Calculated properties

At the PBEsol+DMFT level, a substitutional Hf impurity at the Sc site in MgSc2Co (space group P4/mmm, no. 123) (1 in every 16 substituted) shows a max. long-lived d moment (PM state) of 0.470 Bohr magnetons and a largest unscreened (instantaneous) d-shell local moment of 1.478 Bohr magnetons.

According to r2SCAN meta-GGA, a film, in (100) orientation, of La2Ru2Ga2C (around 13 Å in thickness, indices relative to the ordered structure's axes, outermost Ga exchanged for Al) has a vacuum work function of 3.67 eV.

According to r2SCAN meta-GGA, a substitutional P impurity at the Si site (site 1 of 2) in NbMoSi2C4 (space group P3m1, no. 156) (1 in every 8 substituted) has a lattice parameter a of 3.138 angstrom, a lattice constant c of 11.16 angstrom, a mean distance between the dopant and its 4 nearest neighbours of 1.825 angstrom and a relative variation of the volume per atom of -0.732 %.

At the DFT (PBEsol) level, a Pd5Ag4(100) slab (space group I4/mmm, no. 139) (film 12.6 angstroms in thickness) shows an electronic DOS in a window of about ±0.2 eV centered on the Fermi energy of 0.778 states/eV per atom.

At the HISS level, a CaCo4As2(100) slab (space group P4_2/mnm, no. 136) (film 14.4 angstroms in thickness) (remark: doubtful: the cells may be in different spin or electronic states, so their differences needn't come from the stated change) shows a maximum local spin moment of 2.031 Bohr magnetons.

According to HSE06 hybrid DFT, a substitutional H impurity at the O site (5-fold site) in high-temperature hexagonal barium monoaluminate (1 in every 24 substituted) has a substitution energy E_sub of 6.51 eV.

At the r2SCAN meta-GGA level, a substitutional B impurity at the Ge site in chalcopyrite zinc germanium arsenide (1 in every 8 substituted) shows a lattice parameter a of 5.603 angstrom, a lattice constant c of 11.11 angstrom, a mean distance between the dopant and its 4 nearest neighbours of 2.139 angstrom and a relative variation of the volume per atom of -3.226 %.

According to r2SCAN meta-GGA, a substitutional As impurity at the Ge site (9-fold site) in Ca5Ge3 (space group I4/mcm, no. 140) (1 in every 12 substituted) has an electronic DOS in a window of about ±0.4 eV centered on the Fermi energy of 0.267 states/eV per atom.

According to DFT (PBEsol), a substitutional vanadium impurity at the Hf site in HfTaB4 (space group P6/mmm, no. 191) (1 in every 4 substituted) has an electronic DOS in a window of about ±0.4 eV centered on the Fermi energy of 0.288 states/eV per atom, a spin polarisation near the Fermi level of 2.11 %, a total spin magnetic moment of the cell of 0.408 Bohr magnetons and a maximum local spin moment of 0.310 Bohr magnetons.

According to HSE06 hybrid DFT, a substitutional Hg impurity at the Ga site (site 3 of 4) in Ga4Al3N5P2 (space group Cm, no. 8) (1 in every 8 substituted) has a substitution energy E_sub of 3.63 eV.

At the r2SCAN-L level, the (010) surface of Ni7In3 (space group C2/m) (7.6 Å film) (remark: doubtful: it includes the strain energy of another functional's geometry) shows a γ_surf of 1.50 J/m2.

According to PET-MAD-S 1.6 (machine-learned potential), CuSbSe (space group Pmn2_1, no. 31) has a volume of 21.4 Å3/atom.

According to DFT (PBEsol), a (100) film of Ca2Ni2Ge (about 9 Å thick (on the ordered crystal's own axes)) has a vacuum work function of 2.89 eV.

According to PET-OMat-S (machine-learned potential), AgCd2AlS4 (space group Ama2, no. 40) has a heat of formation of -0.65 eV per atom.

According to HSE06+D3, a 2D sheet of Sn2Ge2S3Se5 (space group Pm, no. 6) (1L) has a computed direct gap E_g,dir of 1.222 eV.

At the DFT (PBEsol) level, a substitutional Al impurity at the Re site in K4Re2OCl10 (space group Fmmm, no. 69) (1 in every 4 substituted) (remark: not the ground state; doubtful: differences from other cells or methods may come from unequal k-meshes, smearings or other settings) shows a maximum local spin moment of 0.458 Bohr magnetons.

According to optB86b-vdW, a film, in (001) orientation, of La3Pt3P2 (around 8 Å in thickness, indices relative to the ordered structure's axes, outermost Pt exchanged for Au) has a vacuum work function of 4.04 eV.

At the r2SCAN meta-GGA level, a CdHg2S3(100) slab (space group Imm2, no. 44) (film 10.4 angstroms in thickness) shows an EA of 4.78 eV.

According to r2SCAN+D3(BJ), WSSe (space group Pmma, no. 51) (remark: doubtful) has a CBM effective mass of 0.49 m_e.

At the r2SCAN meta-GGA level, a PtAuAg2(110) slab (space group Pmm2, no. 25) (film 6.9 angstroms in thickness) shows an average nearest-neighbor distance of 2.792 angstrom, a slab thickness between the outermost nuclei of 4.863 angstrom and a shortest interatomic distance of 2.678 angstrom.

At the r2SCAN+D3(BJ)-ATM level, a Rb2VCl3F(100) slab (space group Immm, no. 71) (film 10.5 angstroms in thickness) (remark: not the ground state) shows a maximum local spin moment of 2.385 Bohr magnetons.

According to PET-OMAD-S (machine-learned potential), LaTi2Ga4 (space group I4/mmm, no. 139) has a heat of formation of -0.50 eV per atom.

According to r2SCAN+D3(BJ)-ATM+SOC, Sr6IrRh (space group Amm2) has an electronic DOS in a window of about ±0.4 eV centered on the Fermi energy of 0.584 states/eV per atom.

At the vdW-DF3-opt2 level, a CaZnGe(11-20) slab (space group P-6m2, no. 187) (film 4.2 angstroms in thickness) shows a computed bandgap of 0.00 eV.

At the HSE06 hybrid DFT level, neutral H at an interstitial site in In6AlAs6Sb (space group R3m, no. 160) (cell size N_atoms = 42) shows a computed width of the largest electronic gap close to E_F of 0.258 eV and a computed highest occupied to lowest unoccupied eigenvalue gap of 0.000 eV.

At the HSE12 level, a neutral Hg-on-Zn antisite defect (site 2 of 3) in Cd4HgZn3Se8 (space group P3m1, no. 156) (cell size N_atoms = 48) shows a computed width of the largest electronic gap close to E_F of 1.379 eV and a computed highest occupied to lowest unoccupied eigenvalue gap of 1.379 eV.

At the HSEsol level, Cd2SeTe (space group I-42d, no. 122) shows a computed direct gap E_g,dir of 1.274 eV.

According to HSE06 hybrid DFT, a substitutional Ga impurity at the Al site in a sheet of AlAsSiS (1 in every 12 substituted) (remark: doubtful) has an E_vac − E_VBM of 6.23 eV.

According to r2SCAN meta-GGA, a neutral Sr vacancy in SrIn5 (space group F-43m, no. 216) (24-atom cell, In-rich growth conditions) has a defect formation enthalpy ΔH_f of 0.81 eV.

At the r2SCAN+rVV10 level, a 2D sheet of NiCuS4 shows an electronic DOS in a window of about ±0.4 eV centered on the Fermi energy of 0.392 states/eV per atom.

According to HSE06 hybrid DFT, the (10-10) surface of Cu2Si (space group P-62m) (4.0 Å film) (remark: doubtful) has a vacuum work function of 4.55 eV.

At the r2SCAN meta-GGA level, a L12 ytterbium trialuminide(311) slab (film 7.6 angstroms in thickness) shows an average nearest-neighbor distance of 2.782 angstrom, a slab thickness between the outermost nuclei of 6.720 angstrom and a shortest interatomic distance of 2.674 angstrom.